Compound; System; Functional; Remark; Result
Si(100)-(2×1), with one H on each dimer atom; band of the bend of SiH bonded to three Si (2 modes per cell) at the reacting site before the step Si-H* + BCl3 → Si-BCl2* + HCl, 1.2 nm² cell; rev-vdW-DF2; -; intensity-weighted average harmonic wavenumber 592 cm-1
α-cristobalite SiO2(101) with 4.9 single silanols per nm²; "band of the bend of OH bonded to Si (mixed with the motion of the slab's own bonds; the 2nd highest in wavenumber of 3 such; one mode per cell) at the reacting site before the step Hf-O-H* + ZrCl4 → Hf-O-ZrCl3* + HCl (earlier: HfCl4 binds at O-H and loses Cl as HCl, then H2O replaces the grafted group's Cl with OH, releasing HCl (three times)), 1.6 nm² cell"; rev-vdW-DF2; such values missed their lab check in r2SCAN+rVV10; ω_harm 977 cm-1